First-principles data

Crystal & Space group & System & Theory & Remark & Result \\
\hline
TiSi & Pnma & free-standing 1.3 nm thick (100) film, 16 atomic layers, both faces Ti-terminated and cut 0.86 Å above the next Si layer, 300 K, current along [001] & PBEsol on rescaled r²SCAN geometries & not checked against measurements; very sensitive to the Fermi level & ballistic conductance per width (Fermi level shifted by -0.2 eV) 5.55 G₀/nm; ballistic conductance per width (Fermi level shifted by -0.1 eV) 5.55 G₀/nm; ballistic conductance per width (Fermi level shifted by +0.1 eV) 4.73 G₀/nm; ballistic conductance per width (Fermi level shifted by +0.2 eV) 6.39 G₀/nm \\
Ag & Fm-3m & free-standing 0.62 nm thick (100) film, 3 atomic layers, 300 K, current along [011] & DFT-r2SCAN & not checked against measurements & ballistic conductance per width (Fermi level shifted by -0.2 eV) 6.85 G₀/nm; ballistic conductance per width (Fermi level shifted by -0.1 eV) 7.20 G₀/nm; ballistic conductance per width (Fermi level shifted by +0.1 eV) 7.70 G₀/nm; ballistic conductance per width (Fermi level shifted by +0.2 eV) 7.94 G₀/nm \\
Al3Sc & Pm-3m, no. 221 & free-standing 1.89 nm thick (111) film, slab of 8 atomic layers, ordered O adlayer (3.5 atoms/nm²) on the top surface, 300 K, transport along [10-1] & PBEsol on rescaled r²SCAN geometries & not checked against measurements & ballistic conductance per width 7.95 G₀/nm; ballistic conductance per cross-sectional area 0.327 ×10¹⁵ S/m²; ratio to the bulk's ballistic conductance per area 0.568; ratio to the bulk's conductivity (at the same constant relaxation time) 0.307; ratio to the clean film's ballistic conductance (along the same crystal direction) 0.866 \\
CuAl2 & I4/mcm, no. 140 & free-standing 0.99 nm thick (110) film, 9 atomic planes, both surfaces truncated at the Al plane 1.35 Å above the next Al plane, ordered array of 4.9 F adatoms per nm² on the upper surface, current in the [001] direction at 300 K & DFT-r2SCAN & not checked against measurements & ballistic conductance per width 7.09 G₀/nm; ballistic conductance per cross-sectional area 0.556 ×10¹⁵ S/m²; ratio to the bulk's ballistic conductance per area 0.498; ratio to the bulk's conductivity (at the same constant relaxation time) 0.298; ratio to the clean film's ballistic conductance (along the same crystal direction) 0.609 \\